Simulation summary

## 4H-SiC, magnesium incorporated on the silicon sublattice paired with a hydrogen interstitial, 4H polytype, charge -1, Cs symmetry, atom: the defect's H, with 1 C and 1 Mg as neighbours
r2SCAN meta-GGA results
on-site force constant (stiffest axis, with all other atoms held): 34.1 eV/Å²
on-site force constant (middle axis, with all other atoms held): 5.15 eV/Å²
on-site force constant (softest axis, with all other atoms held): 1.73 eV/Å²
harmonic zero-point energy with H less that with D: 86 meV

## β-Si3N4 (P63/m), Hf on Si's site next to P on Si's site, charge -1, C1 but nearly Cs symmetry, atom: the defect's P, with 3 N and 2 Si as neighbours
r2SCAN meta-GGA results
remark: the structure may be metastable in r2SCAN
on-site force constant (stiffest axis, with all other atoms held): 46.5 eV/Å²
on-site force constant (middle axis, with all other atoms held): 32.8 eV/Å²
on-site force constant (softest axis, with all other atoms held): 20.7 eV/Å²

## bixbyite In₂O₃ (Ia3̄), aluminum incorporated on the indium sublattice paired with carbon incorporated on the oxygen sublattice, charge +2, C1 symmetry, atom: the defect's Al, with 3 O, 1 C and 2 In as neighbours
r2SCAN meta-GGA results
remark: the structure may be metastable in r2SCAN
on-site force constant (stiffest axis, with all other atoms held): 31.4 eV/Å²
on-site force constant (middle axis, with all other atoms held): 28.4 eV/Å²
on-site force constant (softest axis, with all other atoms held): 18.7 eV/Å²

## HfSiO4 (I41/amd), F on O's site next to a vacancy of Si, charge -3, Cs symmetry, atom: the defect's F, with 2 Hf and 1 O as neighbours
r2SCAN meta-GGA results
on-site force constant (stiffest axis, with all other atoms held): 17.1 eV/Å²
on-site force constant (middle axis, with all other atoms held): 8.43 eV/Å²
on-site force constant (softest axis, with all other atoms held): 2.46 eV/Å²

## corundum (Al₂O₃), carbon incorporated on the oxygen sublattice paired with a copper interstitial, charge -1, C1 symmetry, atom: the defect's C, with 4 Al and 1 Cu as neighbours
r2SCAN meta-GGA results
on-site force constant (stiffest axis, with all other atoms held): 40.7 eV/Å²
on-site force constant (middle axis, with all other atoms held): 32.9 eV/Å²
on-site force constant (softest axis, with all other atoms held): 20.8 eV/Å²

## diamond cubic Si (Fd-3m), interstitial C next to interstitial F, charge -1, Cs symmetry, atom: the defect's F, with 1 Si as neighbours
r2SCAN meta-GGA results
remark: further local modes may be missing
on-site force constant (stiffest axis, with all other atoms held): 23.1 eV/Å²
on-site force constant (middle axis, with all other atoms held): 5.28 eV/Å²
on-site force constant (softest axis, with all other atoms held): 3.96 eV/Å²

## α-quartz SiO₂ (P3₂21), carbon incorporated on the silicon sublattice paired with a hydrogen interstitial, charge -1, C1 symmetry, atom: the defect's H, with 1 C as neighbours
r2SCAN meta-GGA results
on-site force constant (stiffest axis, with all other atoms held): 30.6 eV/Å²
on-site force constant (middle axis, with all other atoms held): 7.57 eV/Å²
on-site force constant (softest axis, with all other atoms held): 7.02 eV/Å²
harmonic zero-point energy with H less that with D: 100 meV

## wurtzite GaN (P6₃mc), silicon incorporated on the gallium sublattice, charge +1, C3v symmetry, atom: the defect's Si, with 4 N as neighbours
r2SCAN meta-GGA results
on-site force constant (stiffest axis, with all other atoms held): 30.1 eV/Å²
on-site force constant (middle axis, with all other atoms held): 29.9 eV/Å²
on-site force constant (softest axis, with all other atoms held): 28.7 eV/Å²

## anatase (TiO₂), aluminum incorporated on the titanium sublattice paired with a hydrogen interstitial, charge 0, C1 symmetry, atom: the defect's H, with 1 O as neighbours
r2SCAN meta-GGA results
on-site force constant (stiffest axis, with all other atoms held): 44.8 eV/Å²
on-site force constant (middle axis, with all other atoms held): 3.25 eV/Å²
on-site force constant (softest axis, with all other atoms held): 2.00 eV/Å²
harmonic zero-point energy with H less that with D: 91 meV

## sinoite (Si₂N₂O), oxygen-on-nitrogen antisite paired with a hydrogen interstitial, charge 0, C1 symmetry, atom: the defect's H, with 1 Si as neighbours
r2SCAN meta-GGA results
on-site force constant (stiffest axis, with all other atoms held): 20.1 eV/Å²
on-site force constant (middle axis, with all other atoms held): 4.04 eV/Å²
on-site force constant (softest axis, with all other atoms held): 2.46 eV/Å²
harmonic zero-point energy with H less that with D: 75 meV

## InGaZnO₄ (P2/m), nitrogen incorporated on the oxygen sublattice paired with nitrogen incorporated on the oxygen sublattice, Ga and Zn ordered in rows, charge +1, Ci but nearly C2h symmetry, atom: the other of the defect's two N, with 1 N, 1 Ga and 2 Zn as neighbours
r2SCAN meta-GGA results
remark: the defect has a further local mode, which wasn't calculated
on-site force constant (stiffest axis, with all other atoms held): 32.0 eV/Å²
on-site force constant (middle axis, with all other atoms held): 20.9 eV/Å²
on-site force constant (softest axis, with all other atoms held): 6.40 eV/Å²

## monoclinic HfO₂ (P2₁/c), carbon incorporated on the oxygen sublattice paired with tantalum incorporated on the hafnium sublattice, charge +3, at a 3-fold site of O, C1 symmetry, atom: the defect's C, with 2 O, 1 Ta and 2 Hf as neighbours
r2SCAN meta-GGA results
remark: the structure may be metastable in r2SCAN
on-site force constant (stiffest axis, with all other atoms held): 34.4 eV/Å²
on-site force constant (middle axis, with all other atoms held): 19.9 eV/Å²
on-site force constant (softest axis, with all other atoms held): 8.10 eV/Å²

## 2H-MoS2 (P63/mmc), interstitial H, 2H polytype, at the measured lattice, charge +1, C3v symmetry, atom: the defect's H, with 1 S as neighbours
r2SCAN meta-GGA results
on-site force constant (stiffest axis, with all other atoms held): 21.7 eV/Å²
on-site force constant (middle axis, with all other atoms held): 0.81 eV/Å²
on-site force constant (softest axis, with all other atoms held): 0.74 eV/Å²
harmonic zero-point energy with H less that with D: 59 meV